Simulation summary

| Compound | System | Method | Remark | Average cation Bader charge in cation layer 7 [e] | Average cation Bader charge in cation layer 8 [e] | Average cation Bader charge in cation layer 9 [e] | Average cation Bader charge in cation layer 10 [e] | Average cation Bader charge in cation layer 11 [e] | Average cation Bader charge in cation layer 12 [e] |
|---|---|---|---|---|---|---|---|---|---|
| FE KNbO3 (tetragonal, P4mm, (001) orientation) between the Co-terminated faces of two CoAl(001) electrodes shorted together | abrupt interfaces, CsCl-type CoAl strained to match a single-domain, KO-terminated film of 17 cation planes, numbered from the film face carrying negative bound charge | r²SCAN+rVV10 | not checked against measurements | 0.83 | 2.86 | 0.83 | 2.86 | 0.83 | 2.86 |